Computed values

Task: estimate the AM05 result for Hg1 Mg4 Se2 Te3 in R3m.
Answer: electron effective mass m* 0.13 m₀